{"formula": "SZO (SrZrO₃)", "sg": "No. 74", "lab value": "SrZrO3 (Pnma): formation enthalpy = -1778.2 kJ/mol (298 K)", "xc": "WC", "remark": "doubtful: it includes the strain energy of another functional's geometry", "formation enthalpy [eV atom⁻¹]": -3.40}